formula & space group & theory & bulk modulus [GPa] \\
\hline
tetragonal PtSi & P4/nmm & PET-OMAD-S (machine-learned potential) & 195 \\